Simulation summary

With optB88-vdW//rev-vdW-DF2, we obtain for the reaction Co(Cp)* → Co(cyclo[CCHCHCHCH])* + H* on Si-terminated CoSi2(111) precovered with 2.0 Co(Cp) per nm² (slab cell with a surface area of 1.49 nm²) (remark: the same calculation in rev-vdW-DF2 missed its lab check on clean surfaces' barriers; only an estimate, as no saddle converged; the clean surface's cell may differ in width; it binds differently on the clean surface) a ΔE_a,app (covered − clean), with gas-phase reference states of 0.23 eV.
With optB88-vdW//rev-vdW-DF2, we obtain for the reaction MoOBr* → MoBr* + O* on Si-terminated tetragonal MoSi2(112) precovered with 12.1 O per nm² (1.24 nm² cell) (remark: the same calculation in rev-vdW-DF2 missed its lab check on clean surfaces' barriers; the layer has a lower arrangement that the search missed; the barrier may be too high, as the path starts above the reactants' lowest state; the surface itself rearranges; the layer rearranges into a higher form than its reference, and a lower one may exist; may include a further rebuilding of the surface) a ΔE_a,app (covered − clean), with gas-phase reference states of 3.43 eV.
Calculations on the reaction MoH2Cp2* → MoH2(cyclo[CCHCHCHCH])(Cp)* + H* on Mo(110) precovered with 4.6 NH per nm² (slab cell with a surface area of 1.75 nm²) with RPBE//rev-vdW-DF2 (remark: the clean surface's value is doubtful) yield a ΔE_a,app (covered − clean), with gas-phase reference states of 1.01 eV.
With rev-vdW-DF2, we obtain for COOH* → CO2* + H* on Ru(0001) precovered with 11.8 O/nm² (slab cell with a surface area of 1.02 nm²) (remark: this method missed its lab check on clean surfaces' barriers; it binds differently on the clean surface) a ΔE_a,app (covered − clean), with gas-phase reference states of 1.28 eV.
Calculations on the reaction Al(C2H5)3* → Al(C2H5)2* + C2H5* on Al-terminated θ-CuAl2(001) precovered with 2.2 dmap per nm² (1.83 nm² cell, dmap: 1-dimethylamino-2-propoxide) with r2SCAN+rVV10//rev-vdW-DF2 (remark: the same calculation in rev-vdW-DF2 missed its lab check on clean surfaces' barriers; the layer rearranges into a higher form than its reference, and a lower one may exist; it binds differently on the clean surface; the clean surface's cell may differ in width) yield a ΔE_a,app (covered − clean), with gas-phase reference states of 1.41 eV.
Calculations on the reaction CH* → C* + H* on Al/Sc-terminated Al3Sc(111) precovered with 14.6 N per nm² (slab cell with a surface area of 1.16 nm²) with RPBE//rev-vdW-DF2 (remark: the layer has a lower arrangement that the search missed; the barrier may be too high, as the path starts above the reactants' lowest state; the surface itself rearranges; counts from the reactant's rearranged layer; may include a further rebuilding of the surface) yield a ΔE_a,app (covered − clean), with gas-phase reference states of -0.19 eV.
Calculations on the reaction IrF* → Ir* + F* on Ir(111) precovered with 16.5 Si per nm² (1.03 nm² cell) with RPBE//rev-vdW-DF2 (remark: the layer has a lower arrangement that the search missed; the barrier may be far too high, as the path may not begin at the reactant's lowest pose; the surface itself rearranges; counts from the reactant's rearranged layer; the top may be too high, as its layer is in a higher form than the reactant's; the layer is metastable) yield a ΔE_a,app (covered − clean), with gas-phase reference states of -2.82 eV.
Calculations on the reaction Rh(CH3C(O)CHC(CH2)O)(acac)* → Rh(acac)* + CH3C(O)CHC(CH2)O* on Rh(111) precovered with 2.5 I per nm² (1.57 nm² cell, acac: acetylacetonate) with rev-vdW-DF2 (remark: this method missed its lab check on clean surfaces' barriers; DFT didn't follow the whole path; the clean surface's cell may differ in width; the clean surface's value is doubtful) yield a ΔE_a,app (covered − clean), with gas-phase reference states of 0.38 eV.
With RPBE//rev-vdW-DF2, we obtain for the reaction Ni(tmeda)Cl2* → Ni(CH3N(CH2)CH2CH2N(CH3)CH3)Cl2* + H* on Ni/Si-terminated NiSi(111) precovered with 2.6 Si per nm² (1.54 nm² cell, tmeda: tetramethylethylenediamine) (remark: may be bound too weakly, as this method favours another spin; it binds differently on the clean surface) a ΔE_a,app (covered − clean), with gas-phase reference states of 0.29 eV.
Calculations on the reaction Ni(acac)2* → Ni(acac)* + acac* on Al/Ni-terminated NiAl(110) precovered with 2.4 CH3 per nm² (1.64 nm² cell, acac: acetylacetonate) with RPBE//rev-vdW-DF2 (remark: only an estimate, as no saddle converged; the clean surface's value is doubtful; it binds differently on the clean surface) yield a ΔE_a,app (covered − clean), with gas-phase reference states of 0.95 eV.
Calculations on the reaction Ru(chd)* → Ru* + chd* on Al-terminated RuAl(100) precovered with 9.3 Al per nm² (1.07 nm² cell, chd: 1,3-cyclohexadiene) with rev-vdW-DF2 (remark: this method missed its lab check on clean surfaces' barriers; only an estimate, as no saddle converged; the clean surface's value is doubtful) yield a ΔE_a,app (covered − clean), with gas-phase reference states of -1.02 eV.
With optB88-vdW//rev-vdW-DF2, we obtain for the decomposition of adsorbed TiBr4 to adsorbed TiBr3 and adsorbed Br on silicon-terminated C54 TiSi2(111) with 10.3 preadsorbed chlorine atoms per square nanometer (slab cell with a surface area of 1.36 nm²) (remark: the same calculation in rev-vdW-DF2 missed its lab check on clean surfaces' barriers; the layer has a lower arrangement that the search missed; the saddle has no imaginary mode on a rigid slab; the surface itself rearranges; counts from the reactant's rearranged layer; the top may be too high, as its layer is in a higher form than the reactant's; may include a further rebuilding of the surface; it binds differently on the clean surface) a ΔE_a,app (covered − clean), with gas-phase reference states of 1.16 eV.
Calculations on H loss from adsorbed SiH4 to give SiH3* and H* on Co/Si-terminated CoSi(100) with 20.5 atoms/nm² of predeposited Co (slab cell with a surface area of 1.17 nm²) with rev-vdW-DF2 (remark: this method missed its lab check on clean surfaces' barriers; the barrier may be too low, as DFT didn't follow the whole path; the clean surface's value is doubtful) yield a ΔE_a,app (covered − clean), with gas-phase reference states of -0.71 eV.